First-principles data

According to r²SCAN, an oxygen vacancy near the a-Al2O3/β-Ga2O3(-201) interface (3.7 Å into the amorphous Al2O3 from interface 1, at a site bonded to 3 Al) (remark: one site in one model; shallow levels aren't counted; a lower structure may be missing) has a stable charge across the gap of β-Ga2O3 of 2 e.